Formula & System & Method & Electron affinity (EA) [eV] \\
\hline
MoWS$_{4}$ & 2D slab & HSE06@PBE & 3.74 \\
PbO & 2D slab & HSE03 & 1.85 \\